Calculated properties

Within HSE06, ordered Ga0.5Al0.5Sb0.5As0.5 [No. 6] (remark: doubtful: it includes the strain energy of another functional's geometry) is found to have an energy relative to the composition-weighted average of GaAlSb2 and GaAlAs2 in their R3m forms of 35.20 meV/atom.